Computed values

| formula | symmetry | method | remark | enthalpy of formation [eV per atom] |
|---|---|---|---|---|
| Ba6S5Te | C2/m | r2SCAN | - | -2.4 |
| Hf4Sb3AsBi4 | I4mm | r2SCAN | - | -0.2 |
| MgFeF6 | R-3 | r2SCAN | - | -2.8 |
| VNiGa | I4mm | HSE06 | - | -0.3 |
| Zr6Ag3AlIn2 | Cmmm | PBEsol | - | -0.3 |
| L12 Pt3Pd | - | PET-OMat-S (machine-learned potential) | - | 0.0 |
| Cs2TiTeO6 | Fm-3m | LDA | doubtful: it includes the strain energy of another functional's geometry | -1.9 |
| Ba2ZrTiSe6 | Fm-3m | PBEsol | - | -1.5 |
| Hf3Co3Ni3In2Ga | Imm2 | PET-OMat-S (machine-learned potential) | - | -0.4 |
| In3GaAlSb5 | R3m | PBEsol | - | -0.1 |
| Hf2GaC | R-3m | r2SCAN | - | -0.9 |
| NaFeO3 | R-3 | PBEsol | - | -1.4 |
| CdBe4S2Se3 | R3m | PBEsol | - | -0.8 |
| Cd2BiSbO6 | R-3 | TM | doubtful: it includes the strain energy of another functional's geometry | -1.4 |
| Zr3Sb | Pm-3m | BEEF-vdW | - | -0.4 |
| Sc3PtZn2 | P-3m1 | optB86b-vdW | - | -0.7 |